A (001) slab of Cu4 Pd4 Pt1 (space group I4/mmm) (5.6 Å thick film) was studied in HSEsol, where its near-Fermi-level density of states (DOS, window half-width ≈ 0.2 eV) equals 0.289 states/eV per atom.
Within PBEsol, a (001) slab of Cu8 Sn1 (space group I4/mmm) (7.4 Å thick film) (remark: doubtful: the k-mesh, or the interpolation on it, may be too coarse) is found to have a near-Fermi-level density of states (DOS, window half-width ≈ 0.2 eV) of 0.237 states/eV per atom.
A (112̄0) slab of C1 N3 Nb3 Ti1 (space group R3m) (7.7 Å thick film) was studied in r2SCAN, where its near-Fermi-level density of states (DOS, window half-width ≈ 0.2 eV) equals 0.381 states/eV per atom.
A (001) slab of Au2 Y1 (space group I4/mmm) (17.9 Å thick film) was studied in LDA, where its near-Fermi-level density of states (DOS, window half-width ≈ 0.2 eV) equals 0.531 states/eV per atom.
A (112̄0) slab of Mo3 Ta1 Ti2 (space group P3m1) (6.8 Å thick film) was studied in HSEsol, where its near-Fermi-level density of states (DOS, window half-width ≈ 0.2 eV) equals 0.742 states/eV per atom.
Cu1 Mo1 Pt2 (space group P4/mmm) was studied in LDA, where its near-Fermi-level density of states (DOS, window half-width ≈ 0.2 eV) equals 0.560 states/eV per atom and its mean Fermi velocity ⟨vF⟩ equals 5.220 10⁵ m/s.
A (100) slab of Cr1 Fe1 Si2 Y1 (space group I4̄m2) (5.8 Å thick film) was studied in PBEsol, where its near-Fermi-level density of states (DOS, window half-width ≈ 0.2 eV) equals 0.676 states/eV per atom, its near-EF spin polarization equals -11.81 % and its maximum site-projected spin moment equals 2.396 μ_B.
A film with its surfaces parallel to the (110) planes of Mo1 Ti1 V2 (with a thickness of about 9 Å) was studied in PBEsol, where its near-Fermi-level density of states (DOS, window half-width ≈ 0.2 eV) equals 1.635 states/eV per atom.
Within r2SCAN+SOC, a (112̄0) slab of Au1 Y3 Zn2 (space group P3̄m1) (7.5 Å thick film) is found to have a near-Fermi-level density of states (DOS, window half-width ≈ 0.2 eV) of 0.943 states/eV per atom.
Within HSE06, a (110) slab of Cr1 Mo1 Ta4 (space group P4/mmm) (8.9 Å thick film) is found to have a near-Fermi-level density of states (DOS, window half-width ≈ 0.2 eV) of 0.606 states/eV per atom.
The (110) surface of NbVCo2 (space group P4/mmm) (7.8 Å film) was studied in PBEsol (remark: doubtful), where its near-Fermi-level density of states (DOS, window half-width ≈ 0.2 eV) equals 0.924 states/eV per atom and its maximum site-projected spin moment equals 0.000 μ_B.
Within HSE06, the (100) surface of Hf2NbCN2 (space group I4mm) (9.5 Å film) is found to have a near-Fermi-level density of states (DOS, window half-width ≈ 0.2 eV) of 0.342 states/eV per atom.
Within PBEsol, Al6 Ni1 Ti1 (space group C2/m) is found to have a near-Fermi-level density of states (DOS, window half-width ≈ 0.2 eV) of 0.421 states/eV per atom, a GH of 46.35 GPa, a VRH-averaged elastic modulus E of 121.9 GPa, a Poisson's ratio from the Hill-averaged bulk and shear moduli of 0.315, a polycrystalline longitudinal elastic wave velocity vl of 6.754 km/s and a transverse wave speed cT in a polycrystalline solid of 3.513 km/s.
A (112̄0) slab of Hf2 In1 N1 (space group R3m) (9.6 Å thick film) was studied in HSE06, where its near-Fermi-level density of states (DOS, window half-width ≈ 0.2 eV) equals 0.381 states/eV per atom.
Within HSE06, Co1 Ir3 (space group I4/mmm) is found to have a near-Fermi-level density of states (DOS, window half-width ≈ 0.2 eV) of 0.545 states/eV per atom, a near-EF spin polarization of -21.44 % and a maximum site-projected spin moment of 2.332 μ_B.
Within HSE06, the (100) surface of Pd7In (space group I4/mmm) (3.9 Å film) is found to have a near-Fermi-level density of states (DOS, window half-width ≈ 0.2 eV) of 0.627 states/eV per atom.
The (110) surface of Ta3Mn (space group P4/mmm) (4.4 Å film) was studied in r2SCAN, where its near-Fermi-level density of states (DOS, window half-width ≈ 0.2 eV) equals 0.984 states/eV per atom.
Within HISS, a (112̄0) slab of Sc3 Zr1 (space group P6̄m2) (4.9 Å thick film) is found to have a near-Fermi-level density of states (DOS, window half-width ≈ 0.2 eV) of 0.722 states/eV per atom.
Within rMS-RPBEl, Ge1 Mn2 Ta1 (space group Fm3̄m) is found to have a near-Fermi-level density of states (DOS, window half-width ≈ 0.2 eV) of 0.534 states/eV per atom, a mean Fermi velocity ⟨vF⟩ of 2.870 10⁵ m/s, a near-EF spin polarization of -17.59 % and a maximum site-projected spin moment of 2.983 μ_B.
A film with its surfaces parallel to the (110) planes of Au1 Mg1 Y2 (with a thickness of about 8 Å) was studied in HSE06, where its near-Fermi-level density of states (DOS, window half-width ≈ 0.2 eV) equals 0.720 states/eV per atom.
Pd4Bi3 (space group I4/mmm) was studied in r2SCAN, where its near-Fermi-level density of states (DOS, window half-width ≈ 0.2 eV) equals 0.316 states/eV per atom, its GH equals 22.24 GPa, its VRH-averaged elastic modulus E equals 62.46 GPa, its elastic stiffness c11 equals 130.8 GPa, its elastic stiffness c12 equals 102.2 GPa and its elastic stiffness c13 equals 90.44 GPa.
AuAg (space group Pmma) was studied in OFR2, where its near-Fermi-level density of states (DOS, window half-width ≈ 0.2 eV) equals 0.279 states/eV per atom and its mean Fermi velocity ⟨vF⟩ equals 11.92 10⁵ m/s.
As1 Cr2 (space group P4/nmm) was studied in LDA (remark: doubtful), where its near-Fermi-level density of states (DOS, window half-width ≈ 0.2 eV) equals 0.820 states/eV per atom, its near-EF spin polarization equals -35.15 % and its maximum site-projected spin moment equals 1.158 μ_B. Measurements on As1 Cr2 (P4/nmm) find an ordered moment of 0.4 μB (Cu2Sb type, for Cr, M(I) site).
Within r2SCAN, ZrCuSn (space group P63mc) is found to have a near-Fermi-level density of states (DOS, window half-width ≈ 0.2 eV) of 0.414 states/eV per atom.
A (100) slab of Ag2 Bi2 Sr1 (space group P4/nmm) (7.1 Å thick film) was studied in HSE06, where its near-Fermi-level density of states (DOS, window half-width ≈ 0.2 eV) equals 0.355 states/eV per atom.
A (101̄0) slab of Al5 Si1 (space group P6̄2m) (12.7 Å thick film) was studied in HSE12s (remark: doubtful), where its near-Fermi-level density of states (DOS, window half-width ≈ 0.2 eV) equals 0.374 states/eV per atom.
A (110) slab of Sn1 Ta1 Ti2 (space group P4/mmm) (9.6 Å thick film) was studied in PBEsol, where its near-Fermi-level density of states (DOS, window half-width ≈ 0.2 eV) equals 1.084 states/eV per atom.
Ag4 Al3 (space group Cm) was studied in vdW-DF-cx, where its near-Fermi-level density of states (DOS, window half-width ≈ 0.2 eV) equals 0.312 states/eV per atom.
A (110) slab of Ag7 Cu3 (space group P4/mmm) (8.1 Å thick film) was studied in PBEsol, where its near-Fermi-level density of states (DOS, window half-width ≈ 0.2 eV) equals 0.304 states/eV per atom.
A (110) slab of Sn5 Te6 (space group C2/m) (6.2 Å thick film) was studied in r2SCAN, where its near-Fermi-level density of states (DOS, window half-width ≈ 0.2 eV) equals 0.421 states/eV per atom.
A (112̄0) slab of Al1 Ga1 N2 Sc4 (space group P6̄m2) (4.8 Å thick film) was studied in HSE06, where its near-Fermi-level density of states (DOS, window half-width ≈ 0.2 eV) equals 0.340 states/eV per atom.
Within HSE03, a (0001) slab of Pd3 Rh2 (space group R3̄m) (11.1 Å thick film) is found to have a near-Fermi-level density of states (DOS, window half-width ≈ 0.2 eV) of 1.519 states/eV per atom.